Calculated properties

MACE-MPA-0 (machine-learned potential) gives Ru3NiCuAl3 (space group Amm2, no. 38) (-0.5% biaxial strain in the (001) plane) an elastic strain energy of 0.715 meV/atom and a mean biaxial stress (tension positive) of -1.759 GPa.
DFT-PBE gives a sheet of SnGeSe2 (+2% uniaxial strain along a shortest lattice vector, other dimensions held) an elastic strain energy of 2.083 meV/atom and a uniaxial membrane stress (negative in compression) of 0.784 N/m.
MACE-MPA-0 (machine-learned potential) predicts that Ni2GeSi (space group P2_1, no. 4) (-1.2% biaxial strain in the (001) plane) has an elastic strain energy of 1.934 meV/atom and a mean biaxial stress (tension positive) of -2.120 GPa.
PET-OMAD-S (machine-learned potential) gives HfZrTiGeO8 (space group I-4, no. 82) (+1% biaxial strain in the (001) plane) an elastic strain energy of 2.985 meV/atom and a mean biaxial stress (tension positive) of 4.544 GPa.
DFT-PBEsol predicts that BaSrTi2O6 (BST 50/50) (space group P4mm, no. 99) (+0.8% uniaxial strain along [110]) has an elastic strain energy of 0.556 meV/atom and a uniaxial tensile stress (negative in compression) of 2.114 GPa.
DFT (LDA) gives InBN2 (space group Cm, no. 8) (+2% uniaxial strain along [010]) an elastic strain energy of 6.632 meV/atom and a uniaxial tensile stress (negative in compression) of 9.512 GPa.
DFT-PBE predicts that B1 cadmium monoxide (+0.8% uniaxial strain along [110]) has an elastic strain energy of 0.288 meV/atom and a uniaxial tensile stress (negative in compression) of 0.938 GPa.
DFT-HSE06 gives CuAlCl4 (cuprous tetrachloroaluminate) (space group P2/m, no. 10) (+2.4% uniaxial strain along [100]) (remark: doubtful: it includes the strain energy of another functional's geometry) an elastic strain energy of -4.005 meV/atom.